Computed values

gaseous Mo(EtCp)(CO)⁺, triplet, cation of: carbonyl(ethylcyclopentadienyl)molybdenum | ωB97M-V//ωB97X-D3(BJ) (remark: the singlet is spin-contaminated, so the true gap may differ much) | electronic energy of the singlet relative to the triplet 0.24 eV
gaseous Nb(NEt2)2⁺, triplet, rearranged, cation of: bis(diethylamido)niobium | ωB97M-V//ωB97X-D3(BJ) (remark: the singlet is spin-contaminated, so the true gap is probably about twice this) | electronic energy of the singlet relative to the triplet 0.09 eV
gaseous Bi(NH2), name: amidobismuth | PBE0-D3(BJ)//ωB97X-D3(BJ) (remark: the singlet is spin-contaminated, so the true gap is probably about twice this) | electronic energy of the singlet relative to the triplet 0.25 eV
gaseous WCl3(OH), name: trichloro(hydroxo)tungsten | PBE0-D3(BJ)//ωB97X-D3(BJ) (remark: the singlet is spin-contaminated, so the true gap is probably about twice this) | electronic energy of the singlet relative to the triplet 0.32 eV
gaseous Ni(NH2)⁻, triplet, anion of: amidonickel | PBE0-D3(BJ)//ωB97X-D3(BJ) (remark: the singlet is spin-contaminated, so the true gap is probably about twice this; a ground state's spin is unsure) | electronic energy of the singlet relative to the triplet 0.20 eV
gaseous WCl5(NCMe)⁻, triplet, anion of: (acetonitrile)pentachlorotungsten | PBE0-D3(BJ)//ωB97X-D3(BJ) (remark: the singlet is spin-contaminated, so the true gap is probably about twice this) | electronic energy of the singlet relative to the triplet 0.29 eV
gaseous Te(vinyl)⁺, triplet, cation of: vinyltellurium | PBE0-D3(BJ)//ωB97X-D3(BJ) (remark: the singlet is spin-contaminated, so the true gap is probably about twice this) | electronic energy of the singlet relative to the triplet 0.29 eV
gaseous Nb(NEt2)2⁻, triplet, anion of: bis(diethylamido)niobium | PBE0-D3(BJ)//ωB97X-D3(BJ) (remark: the singlet is spin-contaminated, so the true gap is probably about twice this) | electronic energy of the singlet relative to the triplet 0.29 eV
gaseous TeMe⁺, triplet, cation of: methyltellurium | B2GP-PLYP-D3(BJ)//ωB97X-D3(BJ) (remark: the singlet is spin-contaminated, so the true gap is probably about twice this) | electronic energy of the singlet relative to the triplet 0.38 eV
gaseous TiMeF2⁻, triplet, anion of: difluoro(methyl)titanium | B2GP-PLYP-D3(BJ)//ωB97X-D3(BJ) (remark: the singlet is spin-contaminated, so the true gap may differ much; a ground state's spin is unsure) | electronic energy of the singlet relative to the triplet 0.14 eV
gaseous Ir(cod)⁻, triplet, anion of: (1,5-cyclooctadiene)iridium | B2GP-PLYP-D3(BJ)//ωB97X-D3(BJ) | electronic energy of the singlet relative to the triplet 0.17 eV
gaseous Ir(OH), name: hydroxoiridium | ωB97M-V//ωB97X-D3(BJ) (remark: the singlet is spin-contaminated, so the true gap is probably about twice this) | electronic energy of the singlet relative to the triplet 0.32 eV
gaseous Sn(OtBu)⁻, triplet, anion of: (tert-butoxo)tin | ωB97M-V//ωB97X-D3(BJ) (remark: the singlet is spin-contaminated, so the true gap is probably about twice this) | electronic energy of the singlet relative to the triplet 0.16 eV
gaseous TaF, name: tantalum monofluoride | ωB97M-V//ωB97X-D3(BJ) (remark: the singlet is spin-contaminated, so the true gap is probably about twice this) | electronic energy of the singlet relative to the triplet 0.36 eV
gaseous B(CO)⁻, triplet, anion of: carbonylboron | ωB97M-V//ωB97X-D3(BJ) (remark: the singlet is spin-contaminated, so the true gap is probably about twice this) | electronic energy of the singlet relative to the triplet 0.33 eV
gaseous IrOF2⁻, triplet, anion of: difluorooxoiridium | ωB97M-V//ωB97X-D3(BJ) (remark: the singlet is spin-contaminated, so the true gap may differ much) | electronic energy of the singlet relative to the triplet 0.15 eV
gaseous MoCpBr2⁺, triplet, cation of: dibromo(cyclopentadienyl)molybdenum | r2SCAN-D4//ωB97X-D3(BJ) (remark: the singlet is spin-contaminated, so the true gap is probably about twice this) | electronic energy of the singlet relative to the triplet 0.25 eV
gaseous WF2Cl3⁻, triplet, anion of: trichlorodifluorotungsten | B2GP-PLYP-D3(BJ)//ωB97X-D3(BJ) (remark: the singlet is spin-contaminated, so the true gap is probably about twice this) | electronic energy of the singlet relative to the triplet 0.30 eV
gaseous ZrCp⁻, triplet, anion of: (cyclopentadienyl)zirconium | PBE0-D3(BJ)//ωB97X-D3(BJ) (remark: the singlet is spin-contaminated, so the true gap is probably about twice this) | electronic energy of the singlet relative to the triplet 0.37 eV
gaseous TiCp(OH), name: (cyclopentadienyl)(hydroxo)titanium | B2GP-PLYP-D3(BJ)//ωB97X-D3(BJ) (remark: the singlet is spin-contaminated, so the true gap is probably about twice this) | electronic energy of the singlet relative to the triplet 0.35 eV
gaseous Fe(CO)4, name: tetracarbonyliron | B2GP-PLYP-D3(BJ)//ωB97X-D3(BJ) (remark: a ground state's spin is unsure; spin-contaminated) | electronic energy of the singlet relative to the triplet -1.11 eV
gaseous Si(NEt2)⁻, triplet, anion of: (diethylamido)silicon | r2SCAN-D4//ωB97X-D3(BJ) (remark: the singlet is spin-contaminated, so the true gap may differ much; a ground state's spin is unsure; more diffuse functions might bind the anion more) | electronic energy of the singlet relative to the triplet 0.08 eV
gaseous Ru(OAc)⁺, triplet, cation of: (acetato)ruthenium | B2GP-PLYP-D3(BJ)//ωB97X-D3(BJ) (remark: the singlet is spin-contaminated, so the true gap is probably about twice this) | electronic energy of the singlet relative to the triplet 0.43 eV
gaseous MoH2Cl2, name: dichlorodihydridomolybdenum | ωB97M-V//ωB97X-D3(BJ) (remark: the singlet is spin-contaminated, so the true gap is probably about twice this) | electronic energy of the singlet relative to the triplet 0.31 eV
gaseous ReF3, name: rhenium trifluoride | r2SCAN-D4//ωB97X-D3(BJ) (remark: the singlet is spin-contaminated, so the true gap is probably about twice this) | electronic energy of the singlet relative to the triplet 0.30 eV
gaseous Si(OtBu)⁻, triplet, anion of: (tert-butoxo)silicon | ωB97M-V//ωB97X-D3(BJ) (remark: the singlet is spin-contaminated, so the true gap is probably about twice this) | electronic energy of the singlet relative to the triplet 0.20 eV
gaseous MoOBr⁻, triplet, anion of: bromooxomolybdenum | r2SCAN-D4//ωB97X-D3(BJ) (remark: the singlet is spin-contaminated, so the true gap is probably about twice this; a ground state's spin is unsure) | electronic energy of the singlet relative to the triplet 0.16 eV
gaseous Ge(SiH3)⁻, triplet, anion of: (silyl)germanium | PBE0-D3(BJ)//ωB97X-D3(BJ) (remark: the singlet is spin-contaminated, so the true gap is probably about twice this) | electronic energy of the singlet relative to the triplet 0.24 eV
gaseous TiCl(OMe)2⁻, triplet, anion of: chlorodimethoxotitanium | B2GP-PLYP-D3(BJ)//ωB97X-D3(BJ) (remark: the singlet is spin-contaminated, so the true gap may differ much; a ground state's spin is unsure) | electronic energy of the singlet relative to the triplet 0.16 eV
gaseous PdS, name: palladium monosulfide | B2GP-PLYP-D3(BJ)//ωB97X-D3(BJ) (remark: the singlet is spin-contaminated, so the true gap is probably about twice this) | electronic energy of the singlet relative to the triplet 0.68 eV
gaseous Ti(C5Me5)(OMe), name: methoxo(pentamethylcyclopentadienyl)titanium | r2SCAN-D4//ωB97X-D3(BJ) (remark: the singlet is spin-contaminated, so the true gap is probably about twice this) | electronic energy of the singlet relative to the triplet 0.35 eV
gaseous TiCl(OH), name: chloro(hydroxo)titanium | PBE0-D3(BJ)//ωB97X-D3(BJ) (remark: the singlet is spin-contaminated, so the true gap is probably about twice this) | electronic energy of the singlet relative to the triplet 0.42 eV